DFT results

At the DFT-HSE06 level, Rb₂AgSb in Cmcm shows a calculated smallest direct band-gap energy Eg,dir of 1.85 eV, a calculated band-gap energy (incl. SOC) of 1.77 eV and a calculated minimum vertical band gap in the presence of SOC of 1.82 eV.
According to DFT-r2SCAN, Sc3RhO in I4/mcm has a magnetization of 0.14 T and a spin polarization at the Fermi level of 8 %.
At the r2SCAN+U+rVV10 level, Cs₂SrVI₆ in Fm-3m shows a magnetization M of 0.0 μB per atom.
At the DFT-r2SCAN level, BaPdIn in Pbcm shows a DOS at EF of 0.52 per eV per atom.
According to r2SCAN+SOC, Li₂CeHgSe₄ in P2/m has a valence-band spin-splitting energy of 0.00 meV, a spin-splitting parameter α of the valence band of 0.00 eV Å, a spin splitting of the conduction band of 0.00 meV and a spin-splitting coefficient α for conduction electrons of 0.00 eV Å.
According to DFT-r2SCAN, Ta₅Nb₃ in P4/mmm has an optical absorption per unit volume of a small spherical particle in water between 400 and 700 nm of 17 μm²/μm³ and an optical absorption per unit volume of a small spherical particle in water between 700 and 1350 nm of 4.0 μm²/μm³.
According to DFT-HSE06, KLiMnO₂ in C2/m has a magnitude of the largest Mn magnetic moment within atomic spheres of 3.92 μB.
According to DFT-HSE06, CsCuUSe₃ in Cmcm has a calculated smallest direct band-gap energy Eg,dir of 2.22 eV.
At the DFT-r2SCAN level, Mg6Ni7Al16 in Fm-3m shows an average volume of magnesium atoms by Bader partitioning of 6.8 Å³, an average volume of nickel atoms by Bader partitioning of 29.1 Å³ and an average volume of aluminum atoms by Bader partitioning of 11.5 Å³.
At the r2SCAN+U level, Ti₃TaO₈ in P1 shows a me* of 7.10 m0.
At the DFT-r2SCAN level, Ta₅NbMn₄ in P4/mmm shows a main component Vzz of the EFG tensor at Nb of 3.42 ×10²¹ V/m², a niobium electric field gradient (EFG) asymmetry parameter of 0.00, a Nb NQCC (absolute value) of 26.5 MHz and a highest nuclear quadrupole resonance frequency of niobium of 4.42 MHz.
At the DFT-r2SCAN level, K₃NpSi₂O₈ in C2/m shows an electron effective mass along the b axis of 8.7 m0.